1. the reactant complex of the gas-phase protolysis Ta(CH3)2(OH)Cl2 + H2O → Ta(CH3)(OH)2Cl2 + CH4, singlet: ωB97X-D3(BJ) d(Ta–C) for the bond broken by the reaction 2.18 Å, Mayer bond order for the tantalum–carbon bond that undergoes cleavage in the reaction 1.06, d(H–O) for the bond broken by the reaction 0.97 Å, Mayer bond order for the hydrogen–oxygen bond that undergoes cleavage in the reaction 0.94, Ta-O internuclear distance for the bond formed in going from reactants to products 2.36 Å, Ta-O MBO (bond formed on reaction) 0.37
2. α-cristobalite SiO2(101) with 4.9 single silanols per nm², band of the torsion of OH bonded to Hf (one mode per cell) at the reacting site before the step Hf-O-H* + Ti(OMe)4 → Hf-O-Ti(OMe)3* + MeOH (earlier: HfCl4 binds at O-H and loses Cl as HCl, then H2O replaces the grafted group's Cl with OH, releasing HCl (three times)), 1.6 nm² cell: r2SCAN+rVV10 (remark: less sure, as it couples to atoms that were held) proportion of the band due to the named motion 76 %
3. amorphous InGaZnO_x (In/Ga/Zn molar ratio 1/4/1), In atom (with a share of the trapped electrons; neighbours O at 2.03, 2.13 and 2.16 Å; nearest metal Ga at 2.59 Å; 4.21 Å from the defect) at interstitial H (charge -1; as a hydroxyl; nearest metals Ga at 2.5 Å, Zn at 2.5 Å, Ga at 2.5 Å, Ga at 2.5 Å and Ga at 2.7 Å): r²SCAN (remark: not checked against measurements; a learned potential made the glass; metals trap two of the electrons, and in HSE06 such forms are almost never as stable as charge +1; includes a lasting rearrangement of the glass; without the cell's charged background, about 0.2 eV higher per unit of positive charge; with the core hole its sign may differ) ΔEB(In 1s, initial state) with respect to the pristine-film In average 0.19 eV, initial-state chemical shift of the In 1s XPS binding energy from the same atom's defect-free value 0.49 eV
4. a free-standing (100) film of 7 cation layers cut from tetragonal (P42/nmc) Hf0.5Zr0.5O2, indexed on a 3.6 × 3.6 × 5.2 Å cell, Hf and Zr in alternate planes, bare: r2SCAN+rVV10 (remark: not checked against measurements; it may have no barrier to the lower form; only metastable) average bond length d_avg of surface O coordinated to 2 metal atoms 2.05 Å, average Bader charge of 2-fold coordinated surface O -1.25 e
5. TiSi (Pnma, #62), dissolved Mo, chemical potentials bounded by the elemental phases or spontaneous vacancy formation, competing compounds not considered: RPBE on r2SCAN geometries (remark: the same calculation in r2SCAN missed its lab check) equilibrium activation energy for diffusion by the Ti vacancy mechanism, relative to its most stable site (Ti-rich limit) 6.45 eV, Q (V_Ti mechanism, equilibrium, Si-rich, from the most stable site) 4.97 eV
6. alpha-Al2O3 (R-3c, #167), C_Al center, charge state -1, free-carrier scattering neglected, directionally averaged: r2SCAN + T-matrix and Boltzmann transport (remark: this method missed its lab check on dopants that give free carriers; the defect's scattering is probably a little low) defect concentration nd that lowers κL by 10% at 300 K 3e+19 per cm³, defect concentration nd that lowers κL by 50% at 300 K 5.1e+20 per cm³
7. cubic Sc2O3, Zr_Sc-N_O pair, charge -2, C1 symmetry, atom: the defect's N, with 3 Sc and 1 Zr as neighbours: r²SCAN single-atom spring constant k_max along the stiffest direction with all other atoms clamped 20.5 eV/Å², on-site IFC (intermediate axis, other atoms fixed) 16.7 eV/Å², self-force constant along the softest principal axis with the rest of the lattice frozen 11.8 eV/Å²
8. MoSi2 (P6222), C40 structure, in shear on (11-21) along [1-100], other stresses relaxed: r²SCAN (remark: treated as a metal, though r2SCAN gives it a small gap) relative volume change at 21% shear strain 3.7 %, relative volume change at 22.8% shear strain 4.4 %, relative volume change at 24.5% shear strain 5.3 %
9. bare hexagonal La2O3(0001), F atom (bonded to 3 La of the surface; F-surface La 2.38 to 2.55 Å) of reacted NF3 (split into NO (with O from the slab, on La and O) and 3 × F (on La)), coverage 0.83 per nm²: r2SCAN ΔSCF on r2SCAN+rVV10 geometries (remark: not checked against measurements; other products may be lower) ΔBE_initial(F 1s) vs. F bonded to N in NF3(g) -3.69 eV
10. amorphous In-Zn-O with In:Zn = 1:5, Zn atom (bonded to 4 O; 3.53 Å from the defect) at interstitial H (charge -1; as H on metal; nearest metals In at 1.8 Å, Zn at 2.7 Å, In at 2.8 Å, Zn at 2.9 Å and Zn at 2.9 Å): r²SCAN (remark: not checked against measurements; a learned potential made the glass; usually not the lowest form at this charge; includes a lasting rearrangement of the glass; without the cell's charged background, about 0.2 eV higher per unit of positive charge; with the core hole its sign may differ) ΔEB(Zn 1s, initial state) with respect to the pristine-film Zn average -0.17 eV, initial-state chemical shift of the Zn 1s XPS binding energy from the same atom's defect-free value 0.04 eV
11. bare Ta(110), C atom (in C2H4; bonded to 2 H and C, and to 2 Ta of the surface; one of 2 alike) of the adsorbed product of the step Et* → CH2=CH2* + H* (earlier: Et is adsorbed alone), coverage 0.81 per nm²: PBEsol ΔSCF on r2SCAN+rVV10 geometries (remark: not checked against measurements; the product may have lower forms) vacuum-referenced C 1s binding-energy shift (work function of the adsorbate-free surface added) vs. gas-phase C2H6 (C bonded to 3 H and C) -1.64 eV
12. SH/H-terminated Ge(100)-(2×1) (one of each per dimer, all SH on the same side of the dimer row), band of the Hf-N stretch of N bonded to two C and Hf (mixed with the rock of CH3 bonded to N; symmetric N-C stretch of CH3 bonded to N; 2 modes per cell) at the reacting site after the step S-H* + Hf(NMe2)4 → S-Hf(NMe2)3* + HNMe2, 1.3 nm² supercell: r2SCAN+rVV10 (remark: the product may have lower forms) d_avg of the bonds involved in the stretching mode 2.006 Å, Cartesian force constant of the bonded pair projected onto the bond axis 20.4 eV/Å², proportion of the band due to the named motion 49 %
13. c-Si, F_i-C_i pair, μ_tot(q = 0) = 1 μB, μ_tot(q = -1) = 0 μB: DD-r2SCAN (remark: from an extrapolated curve; such barriers missed their lab check, and real ones can be far lower) classical hole-capture energy barrier from the crossing of the configuration-coordinate curves, initial charge -1 1.51 eV
14. ZnO:Be (8.33 cat%), layered hexagonal structure with the layers fixed flat, Zn44Be4O48 SQS supercell, one configuration, coherent with wurtzite (0001) at -1% biaxial strain: r2SCAN+rVV10 (remark: not checked against measurements) relative energy (wurtzite film = 0) 292.7 meV per formula unit
15. (0001)-oriented Ru surface carrying 25% of a monolayer of O in hcp hollows with 2×2 ordering, reaction InMe3 → InMe2* + Me* (dissociative adsorption), surface cell area 1.01 nm²: RPBE//r2SCAN+rVV10 (remark: r2SCAN+rVV10 missed its lab check on barriers; a barrierless path may exist; a higher saddle may lie on the way; the saddle covers only a later part of the step; the saddle covers only part of the step; the saddle may be that of another motion) backward reaction barrier 0.36 eV
16. bare (110)-oriented molybdenum surface, O atom (bonded to C) of intact adsorbed Co(CO)3(NO), surface coverage 0.89 nm⁻²: RPBE ΔSCF on r2SCAN+rVV10 geometries (remark: its lab check passed, but had no case like this; a charge-transfer final state, so the main line may lie higher) BE(O 1s) relative to the Fermi edge with single-line experimental calibration 532.37 eV
17. amorphous Ga2O3, reaction Ga-O + NH3 → Ga-NH2 + H-O of one molecule with one Ga-O bond, at one 2.01 Å bond picked as typical, with the attacked Ga bonded to 6 O, and the leaving O to 3 Ga at angles of 112° and 136° to the bond: r2SCAN+rVV10 (remark: this method missed its lab check on reaction energies; a learned potential made the glass; other bonds change too; the search is unsure in glasses with a metal; includes a lasting rearrangement of the glass) Gibbs free energy of reaction at 25 °C with each gas at 1 bar 2.13 eV, Gibbs free energy of reaction at 400 °C with each gas at 1 bar 2.80 eV, Gibbs free energy of reaction at 900 °C with each gas at 1 bar 3.65 eV
18. aqueous SiF3-OSiH3 + H3PO4 reaction (Si–O cleavage, SiO2 cluster model), 1 extra explicit H2O, 1 M etchant, associative mechanism: LC-ωPBE-D3(BJ)/SMD//B3LYP-D4 (remark: this method missed its lab check) ΔG(separated reactants → reactant complex) at 25 °C 26.5 kJ mol⁻¹, ΔG of the first intermediate (adduct) vs. separated reactants at 25 °C 15.4 kJ mol⁻¹, ΔG(separated reactants → transition state 2) for forming the Si–O bond at 25 °C 42.4 kJ mol⁻¹, relative free energy at 25 °C of the adduct formed as the second intermediate, with the sum of the isolated reactants set to zero 31.0 kJ mol⁻¹, ΔG(INT3, adduct) vs. separated reactants at 25 °C 33.7 kJ mol⁻¹, ΔG_TS4 relative to the sum of the isolated reactants (H transfer, T = 25 °C) 39.8 kJ mol⁻¹
19. sphalerite (ZnS), vacancy-assisted diffusion of substitutional Cu on Zn sites, path: the lowest for long-range travel, charge -2: GGA-PBEsol (remark: not checked against measurements) migration barrier Em 1.16 eV, migration volume ΔVm = ∂Em/∂P -4.5 Å3, lowest slope of migration energy vs. tensile biaxial strain in the (001) plane among hop orientations -24 meV/%, dE_m/dε for in-plane biaxial strain, (001) plane (ε > 0 in tension, max. over orientations) 99 meV/%, lower limit over orientations of the slope of hopping barrier versus tensile strain, uniaxial loading along [110] -21 meV/%, (∂Em/∂ε)_max over orientations, uniaxial stress along [110], tension positive 82 meV/%
20. zinc-blende GaAs (F-43m, #216), Si_Ga-O_As pair, charge -1, spin 1/2, about Cs symmetry, nucleus: O with 1 Si at 1.60 Å and 1 Ga at 1.95 Å, part of the defect, 2.95 Å from the atom with the most spin: r2SCAN on HSE06 geometries (remark: this charge is never the stable one; rough, as it's sensitive to the k-mesh; in a test radical the isotropic part was over 25% off the all-electron value) a_iso(¹⁷O) -7.01 MHz, ¹⁷O dipolar hyperfine coupling T (A∥ = a_iso + 2T) -2.29 MHz
21. substitutional silicon defect (Si_C) near the SiO2-on-SiC interface (4H polytype, (1-100) plane), in 4H-SiC, 0.7 Å from interface 1, site coordinated by 4 Si: HSE (remark: one site in one model; one charge is only metastable; includes a wider rearrangement of the stack; this method missed its lab check; includes rebonding) vertical (+3 → +2) level relative to the valence band maximum of 4H-SiC 0.66 eV, ionic relaxation energy in charge state +2 after a vertical transition from charge state +3 0.92 eV, configuration coordinate displacement ΔQ for the +3/+2 transition 2.8 amu^½ Å
22. the gas-phase silylation CuI + SiHCl3 → Cu(SiCl3) + HI: transition-state theory with Eckart tunneling on PW6B95-D3(BJ)//ωB97X-D3(BJ) (remark: not checked against measurements) log10(k∞/cm³ molecule⁻¹ s⁻¹) at 100 °C -23.9, log10(k∞/cm³ molecule⁻¹ s⁻¹) at 200 °C -21.6, log10(k∞/cm³ molecule⁻¹ s⁻¹) at 300 °C -20.1, log10(k∞/cm³ molecule⁻¹ s⁻¹) at 400 °C -19.1
23. Al(N(CH3)2)3 adsorbed on Al-terminated RuAl(100) precovered with 1.9 chd per nm², 1.61 nm² cell, chd: 1,3-cyclohexadiene: RPBE//rev-vdW-DF2 (remark: the same calculation in rev-vdW-DF2 missed its lab check on clean surfaces) ΔE_ads (negative for stable adsorption) 1.16 eV, adsorption energy difference from the bare surface (positive if weaker) 2.31 eV
24. ferroelectric NbLiO3 (R3c, #161), Pd_Nb center: HSE dNN(Pd–O) at q = +4 1.88 Å, Pd off-site displacement, q = +4 0.65 Å, dNN(Pd–O) at q = 0 1.92 Å, Pd off-site displacement, q = 0 0.19 Å, dNN(Pd–O) at q = -1 1.97 Å, Pd off-site displacement, q = -1 0.15 Å
25. TaSi2 (P6_222, #180), Pd_Ta center: PBEsol on r2SCAN geometries (remark: not checked against measurements) Pd impurity formation energy, referenced to bulk Pd and bulk Ta 1.81 eV
26. reaction Ni(CH2CHCH2)(Cp)* → Ni(cyclo[CCHCHCHCH])(CH2CHCH2)* + H* on Al/Ni-terminated NiAl(110) precovered with 0.6 Ni(Cp) per nm², 1.64 nm² surface supercell: harmonic transition-state theory on optB88-vdW//rev-vdW-DF2 (remark: the same calculation in rev-vdW-DF2 missed its lab check on clean surfaces' barriers; an adsorbate's ring lies on the surface, and has nearly left its metal; DFT didn't follow the whole path) common logarithm of the rate constant of the back reaction in s⁻¹ per site, at 300 °C and unit coverages 0.8
27. silylation channel of the gas-phase AlF3 + Si2Cl6 reaction leading to Al(SiCl3)F2 + SiCl3F: ωB97M-V//ωB97X-D3(BJ) (remark: not checked against measurements) enthalpy change of the reaction at 298 K 26.1 kJ mol⁻¹, ΔG of reaction at 100 °C and 1 bar 17.0 kJ mol⁻¹, ΔG of reaction at 200 °C and 1 bar 14.3 kJ mol⁻¹, ΔG of reaction at 300 °C and 1 bar 11.6 kJ mol⁻¹, ΔG of reaction at 400 °C and 1 bar 8.9 kJ mol⁻¹
28. threefold-coordinated Si atom bonded to two N and one O, close to the Si4O5N2/Si(001) interface, 1.9 Å into the amorphous Si4O5N2 from interface 1, total charge 0, reaction: Si-F + H2O → Si-OH + HF: HISS (remark: one path at one site in one model; not checked against measurements) activation barrier in the forward direction 2.06 eV, activation energy for the reverse reaction, Ea,r 1.77 eV, reaction energy 0.29 eV
29. amorphous HfO2 with 6.7 OH per nm², recoil ejection of OH from the surface, kick along the outward normal to the group OH as a whole, which has 2 O-Hf bonds to the surface and whose O lies 1.41 Å below the highest atom, 1.19 nm² cell at 0 K: r2SCAN+rVV10 on r2SCAN geometries (remark: not checked against measurements; a learned potential made the glass) E_removal (neutral OH to infinite separation, unrelaxed) 6.51 eV
30. gaseous AsCl2(NEtMe), name: dichloro(ethylmethylamino)arsine: G0W0@ωB97X-D3(BJ)//ωB97X-D3(BJ) ionization energy of occupied level 7, counted from the highest, degenerate levels grouped 12.9 eV, ionization energy of occupied level 8, counted from the highest, degenerate levels grouped 13.1 eV, ionization energy of occupied level 9, counted from the highest, degenerate levels grouped 13.6 eV, ionization energy of occupied level 10, counted from the highest, degenerate levels grouped 13.8 eV, ionization energy of occupied level 11, counted from the highest, degenerate levels grouped 14.4 eV, ionization energy of occupied level 12, counted from the highest, degenerate levels grouped 14.8 eV
31. w-AlN, Zn_Al-Ca_Al pair, Q = -1, S = 1/2, point group ~Cs: HSE total spin-up minus spin-down population of the Al atoms 0.00 electrons, total spin-up minus spin-down population of the Ca atoms 0.04 electrons, total spin-up minus spin-down population of the N atoms 0.94 electrons, total spin-up minus spin-down population of the Zn atoms 0.01 electrons
32. molybdenum segregated at the Ru(0001)∥N-terminated WC-type TaN(0001) coincidence interface, minimum-energy site, areal solute density 1/1.01 nm⁻², commensurate 16:13 surface cells, θ = 13.9°, ε(TaN) = 2.2%, 2.2%: r²SCAN (remark: an idealized interface, with no sites tried inside the TaN) shortest Mo-N distance from the solute 2.07 Å, shortest Mo-Ru distance from the solute 2.62 Å, Q_Bader(Mo solute) 1.20 e, V_Vor(Mo solute) 12.5 Å3